DFT results

formula	case	theory	remark	result
substitutional Sb on the Ti site in amorphous Ti₄₂C₁₇N₄₁	mean over sites	RPBE on r2SCAN geometries	not checked against measurements; a learned potential made the glass; some hops differ from the host atom's; sites were chosen for an easy hop of the host's atom	binding energy to a neighboring Ti vacancy (positive = attractive) 0.97 eV; Ea(vacancy hop) − Ea(Ti self-hop), from barrier difference minus vacancy binding -1.43 eV
W on Ti's site in amorphous TiSi	mean over sites	PBEsol on r2SCAN geometries	not checked against measurements; a learned potential made the glass; some hops differ from the host atom's; sites were chosen for an easy hop of the host's atom	binding energy to a neighboring Ti vacancy (positive = attractive) -0.02 eV; Ea(vacancy hop) − Ea(Ti self-hop), from barrier difference minus vacancy binding 0.44 eV
substitutional Al on the Ti site in amorphous TiB₂	mean over sites	r²SCAN	not checked against measurements; a learned potential made the glass; sites were chosen for an easy hop of the host's atom	binding energy to a neighboring Ti vacancy (positive = attractive) 0.11 eV
substitutional Na on the Ti site in amorphous Ti₄₂C₁₇N₄₁	mean over sites	PBEsol on r2SCAN geometries	not checked against measurements; a learned potential made the glass; only 2 sites gave a value; sites were chosen for an easy hop of the host's atom	binding energy to a neighboring Ti vacancy (positive = attractive) 0.57 eV
substitutional Mo on the Ti site in amorphous TiB₂	mean over sites	r²SCAN	not checked against measurements; a learned potential made the glass; some hops differ from the host atom's; sites were chosen for an easy hop of the host's atom	binding energy to a neighboring Ti vacancy (positive = attractive) 0.02 eV; Ea(vacancy hop) − Ea(Ti self-hop), from barrier difference minus vacancy binding 0.72 eV
substitutional Mg on the Ti site in amorphous TiN	mean over sites	RPBE on r2SCAN geometries	not checked against measurements; a learned potential made the glass; sites were chosen for an easy hop of the host's atom	binding energy to a neighboring Ti vacancy (positive = attractive) 0.09 eV; barrier to jump into a neighbouring Ti vacancy 0.45 eV; Ea(vacancy hop) − Ea(Ti self-hop), from barrier difference minus vacancy binding -0.80 eV
Ru on Ti's site in amorphous Ru50Ti50	mean over sites	RPBE on r2SCAN geometries	not checked against measurements; a learned potential made the glass; only 1 site gave a value; sites were chosen for an easy hop of the host's atom	binding energy to a neighboring Ti vacancy (positive = attractive) 0.04 eV; barrier to jump into a neighbouring Ti vacancy 1.22 eV
substitutional Ag on the Ti site in amorphous TiSi	mean over sites	r²SCAN	not checked against measurements; a learned potential made the glass; some hops differ from the host atom's; sites were chosen for an easy hop of the host's atom	binding energy to a neighboring Ti vacancy (positive = attractive) 0.09 eV
substitutional Mo on the Ti site in amorphous Ti₄₂C₁₇N₄₁	mean over sites	PBEsol on r2SCAN geometries	not checked against measurements; a learned potential made the glass; sites were chosen for an easy hop of the host's atom	binding energy to a neighboring Ti vacancy (positive = attractive) 0.05 eV; barrier to jump into a neighbouring Ti vacancy 2.01 eV; Ea(vacancy hop) − Ea(Ti self-hop), from barrier difference minus vacancy binding 0.59 eV
Re on Ti's site in amorphous Ti42C17N41	mean over sites	r²SCAN	not checked against measurements; a learned potential made the glass; sites were chosen for an easy hop of the host's atom	binding energy to a neighboring Ti vacancy (positive = attractive) 0.11 eV; barrier to jump into a neighbouring Ti vacancy 1.99 eV; Ea(vacancy hop) − Ea(Ti self-hop), from barrier difference minus vacancy binding 0.48 eV